{"compound": "ZnNiP4O12", "space_group": "C2/c", "system": "at 600 K", "method": "r2SCAN+U", "median mean free path of heat-carrying phonons [nm]": 7.0, "median vg (heat carriers) [km/s]": 3.0, "median heat-carrier lifetime [ps]": 2.2}
{"compound": "RbBO2", "space_group": "R-3c", "system": "for T = 300 K", "method": "DFT-r2SCAN", "median mean free path of heat-carrying phonons [nm]": 8.4, "median vg (heat carriers) [km/s]": 1.7, "median heat-carrier lifetime [ps]": 3.3}
{"compound": "northupite (Na3Mg(CO3)2Cl)", "system": "for T = 300 K", "method": "DFT-r2SCAN", "median mean free path of heat-carrying phonons [nm]": 9.2}
{"compound": "SiO2", "space_group": "P21/c", "system": "for T = 300 K", "method": "DFT-r2SCAN", "median mean free path of heat-carrying phonons [nm]": 4.4, "median heat-carrier lifetime [ps]": 1.0}